Simulation summary

| Crystal | Symmetry | Case | Functional | Remark | Emission width at 0 K (hole capture at charge -3) [eV] |
|---|---|---|---|---|---|
| HfO2 | Pca21 | Ta on Hf's site, net spin 1 μB at charge -2 and 0 μB at charge -3, in a metastable form at charge -3 | DFT-HSE06 | one charge is never the lowest (negative U); such values missed their lab check | 0.38 |